Simulation summary

When the reaction Ru(PF3)5(g) + 15 chd(g) → Ru(s) + 15 C6H6(g) + 5 PH3(g) + 15 HF(g) (chd: 1,3-cyclohexadiene) is calculated with r2SCAN+rVV10//rev-vdW-DF2 (remark: this method missed its lab check, putting depositions too far uphill), the electronic reaction energy is 8.57 eV, the reaction free energy with each gas at 1 bar (200 °C) is -5.90 eV, the reaction free energy with each gas at 1 bar (300 °C) is -8.50 eV and the reaction free energy with each gas at 1 bar (400 °C) is -11.12 eV.
We ran r2SCAN+rVV10//rev-vdW-DF2 on the reaction RhH(PF3)4(g) + SiH3N(CH3)2(g) → RhSi(s) + 4 PF3(g) + CH3NCH2(g) + 5/2 H2(g) (remark: this method missed its lab check, putting depositions too far uphill) and found that its electronic reaction energy is 2.54 eV, its reaction free energy with each gas at 1 bar (200 °C) is -1.63 eV, its reaction free energy with each gas at 1 bar (300 °C) is -2.40 eV and its reaction free energy with each gas at 1 bar (400 °C) is -3.15 eV.
When the reaction Co(acac)3(g) + 2 SiHCl3(g) + 13/2 H2(g) → CoSi2(s) + 2 CH2CO(g) + 5 C2H4(g) + CO(g) + 6 HCl(g) + 3 H2O(g) (acac: acetylacetonate) is calculated with rev-vdW-DF2 (remark: this method missed its lab check, putting depositions too far uphill), the electronic reaction energy is 9.33 eV, the reaction free energy with each gas at 1 bar (200 °C) is 3.01 eV, the reaction free energy with each gas at 1 bar (300 °C) is 1.70 eV and the reaction free energy with each gas at 1 bar (400 °C) is 0.41 eV.
We ran r2SCAN+rVV10//rev-vdW-DF2 on the deposition of NbSi₂(s) from NbI₅(g) and 13/2 SiH₂I₂(g), releasing 9/2 SiI₄(g) and 13/2 H₂(g) (remark: this method missed its lab check, putting depositions too far uphill) and found that its electronic reaction energy is -1.79 eV, its reaction free energy with each gas at 1 bar (200 °C) is -3.09 eV, its reaction free energy with each gas at 1 bar (300 °C) is -3.32 eV and its reaction free energy with each gas at 1 bar (400 °C) is -3.56 eV.
We ran RPBE//rev-vdW-DF2 on the reaction 3 Mo(CO)6(g) + SiCl4(g) + 2 H2(g) → Mo3Si(s) + 18 CO(g) + 4 HCl(g) (remark: this method missed its lab check, putting depositions too far uphill) and found that its electronic reaction energy is 15.15 eV, its reaction free energy with each gas at 1 bar (200 °C) is 3.10 eV, its reaction free energy with each gas at 1 bar (300 °C) is 0.80 eV and its reaction free energy with each gas at 1 bar (400 °C) is -1.47 eV.
We ran r2SCAN+rVV10//rev-vdW-DF2 on MoSi₂(s) formation via Mo(CO)₆(g) + 2 SiH₄(g) → MoSi₂(s) + 6 CO(g) + 4 H₂(g) (remark: this method missed its lab check, putting depositions too far uphill) and found that its electronic reaction energy is 3.42 eV, its reaction free energy with each gas at 1 bar (200 °C) is -1.33 eV, its reaction free energy with each gas at 1 bar (300 °C) is -2.22 eV and its reaction free energy with each gas at 1 bar (400 °C) is -3.12 eV.
We ran optB88-vdW//rev-vdW-DF2 on the reaction MoO2(acac)2(g) + CH3CH2OH(g) → Mo(s) + 5 CH2CHOH(g) + 2 CO(g) (acac: acetylacetonate) (remark: this method missed its lab check, putting depositions too far uphill) and found that its electronic reaction energy is 8.54 eV, its reaction free energy with each gas at 1 bar (200 °C) is 4.25 eV, its reaction free energy with each gas at 1 bar (300 °C) is 3.43 eV and its reaction free energy with each gas at 1 bar (400 °C) is 2.61 eV.
We ran rev-vdW-DF2 on the reaction RhH(PF3)4(g) + 23/2 CH3CH(CH3)OH(g) → Rh(s) + 23/2 CH3C(CH3)O(g) + 4 PH3(g) + 12 HF(g) (remark: this method missed its lab check, putting depositions too far uphill) and found that its electronic reaction energy is 15.93 eV, its reaction free energy with each gas at 1 bar (200 °C) is 2.30 eV, its reaction free energy with each gas at 1 bar (300 °C) is -0.11 eV and its reaction free energy with each gas at 1 bar (400 °C) is -2.53 eV.
When the reaction Ir(EtCp)(cod)(g) + 81/2 O3(g) → Ir(s) + 15 CO2(g) + 81/2 O2(g) + 21/2 H2O(g) (cod: 1,5-cyclooctadiene) is calculated with rev-vdW-DF2 (remark: this method missed its lab check, putting depositions too far uphill), the electronic reaction energy is -137.03 eV, the reaction free energy with each gas at 1 bar (200 °C) is -153.62 eV, the reaction free energy with each gas at 1 bar (300 °C) is -157.22 eV and the reaction free energy with each gas at 1 bar (400 °C) is -160.72 eV.
We ran r2SCAN+rVV10//rev-vdW-DF2 on the reaction 11/2 AlH3(N(CH3)3)(g) + TaF5(g) → Al3Ta(s) + 5/2 AlHF2(g) + 11/2 N(CH3)3(g) + 7 H2(g) (remark: this method missed its lab check, putting depositions too far uphill) and found that its electronic reaction energy is -1.09 eV, its reaction free energy with each gas at 1 bar (200 °C) is -6.51 eV, its reaction free energy with each gas at 1 bar (300 °C) is -7.55 eV and its reaction free energy with each gas at 1 bar (400 °C) is -8.60 eV.
We ran r2SCAN+rVV10//rev-vdW-DF2 on the reaction WOCl4(g) + 5/3 Si3H8(g) → WSi2(s) + 2 SiCl2(g) + SiO(g) + 20/3 H2(g) (remark: this method missed its lab check, putting depositions too far uphill) and found that its electronic reaction energy is 1.47 eV, its reaction free energy with each gas at 1 bar (200 °C) is -2.76 eV, its reaction free energy with each gas at 1 bar (300 °C) is -3.55 eV and its reaction free energy with each gas at 1 bar (400 °C) is -4.35 eV.
When the reaction Ti(N(CH3)2)3Cp(g) + 2 SiH3N(CH3)2(g) → TiSi2(s) + 5 CH3NCH2(g) + 5/2 C2H4(g) + 3 H2(g) is calculated with r2SCAN+rVV10//rev-vdW-DF2 (remark: this method missed its lab check, putting depositions too far uphill), the electronic reaction energy is 7.58 eV, the reaction free energy with each gas at 1 bar (200 °C) is 1.74 eV, the reaction free energy with each gas at 1 bar (300 °C) is 0.66 eV and the reaction free energy with each gas at 1 bar (400 °C) is -0.42 eV.